DFT results

With PBEsol on HSE06 geometries, we obtain for the aluminum–fluorine complex (Al(Hf)–F(O)) in o-HfO2 (Pca21) (charge +1, spin 1/2, on the O site with 3 Hf at a mean 2.10 Å, about C1 symmetry, nucleus: Hf with 7 O at 2.01 to 2.30 Å, 2.3 Å from the atom with the most spin) (remark: a lower, rearranged state exists; the electron may be partly the host's own; the isotropic part lacks core polarization) a Hf-177 isotropic HFCC of -6.96 MHz and a dipolar ¹⁷⁷Hf hyperfine coupling constant T (A∥ = a_iso + 2T) of -0.13 MHz.